According to r²SCAN+rVV10, RbTiBr5 [Imm2] has a theoretical least direct gap of 2.05 eV.